Simulation summary

formula & symmetry & case & method & remark & Ru local moment for q = 0 (PAW sphere) [μ_B] & Ru local moment for q = -2 (PAW sphere) [μ_B] \\
\hline
h-BN & P6$_3$/mmc, No. 194 & Ru$_{B}$ & r2SCAN+rVV10 & the spin is unsure & 0.73 & 0.48 \\